RPBE gives C at the Σ13 (31$\bar{4}$0) symmetric tilt grain boundary about [0001] in hcp Ru (one solute atom per 0.83 nm²) (remark: the same calculation in r2SCAN missed its lab check) a segregation energy at the most stable site, relative to an interstitial site in bulk Ru (negative = favorable segregation) of -1.06 eV.